DFT results

r2SCAN gives H-containing B_Si complex near the interface of HfO2/SiO2 on Si0.75Ge0.25(001) coherently strained to Si (7.3 Å inside Si0.75Ge0.25 from interface 1, the top Si0.75Ge0.25 (001) surface capped by SiO2) (remark: one site in one model; one charge is only metastable; the same calculation in HSE06 missed its lab check) an Et − Ev (0/-1), Si0.75Ge0.25 of 0.88 eV. HISS predicts that a silicon vacancy near the interface between SiO2 and Si0.75Ge0.25(110) strained to the Si lattice (6.5 Å into Si0.75Ge0.25 from interface 2, local environment 2 Ge + 2 Si) (remark: one site in one model; one charge is only metastable; the same calculation in HSE06 missed its lab check) has an Et − Ev (+2/+1), Si0.75Ge0.25 of -0.25 eV.